At the r2SCAN+rVV10 level, Ba3Bi4Ca2 in C2/m shows an intensity reflection coefficient at 450 nm of 42 %, an intensity reflection coefficient at 550 nm of 43 %, an intensity reflection coefficient at 633 nm of 40 % and an intensity reflection coefficient at 650 nm of 39 %.
According to r2SCAN+rVV10, hexagonal GST in P-3m1 has an interband part of Im ε(ω) at a photon energy of 3 eV of 13 and an interband part of Im ε(ω) at a photon energy of 5 eV of 4.3.
According to r2SCAN meta-GGA, HoNa2S4Tm in P2/m (remark: 4f levels left out) has a theoretical E_g of 2.7 eV.
According to r2SCAN meta-GGA, Ni14PtRh in Amm2 has a Rh-site μ_spin magnitude (incl. SOC) of 0.61 μ_B, a Pt-site μ_spin magnitude (incl. SOC) of 0.28 μ_B and a total m_s (with SOC) of 11.47 μB per formula unit.
According to r2SCAN meta-GGA, NdPdSb in P63/mmc has a reflection dip wavelength λ_dip of 480 nm and a R at the reflectance dip of 37 %.
According to r2SCAN shifted to the HSE06 gap, niobium pyrophosphate in P21 has a refractive index in the long-wavelength limit of 1.73, a high-frequency relative permittivity of 3.00, an index of refraction at 589 nm of 2.00, a birefringence in the long-wavelength limit of 0.091, a Δn(589 nm) of 0.386 and a threshold energy for direct absorption of 1 per micrometer of 1.99 eV.
According to r2SCAN meta-GGA, Au5Ba2Zn5 in Pmmm has a density of states at the Fermi energy of 0.40 per eV per atom.
At the r2SCAN + SOC level, Ge5Ir4 in P-4c2 shows a spin splitting of the valence band of 8 meV, a conduction-band spin splitting Δ_c of 0.00 meV and a conduction band spin splitting parameter α_c of 0.13 eV Å.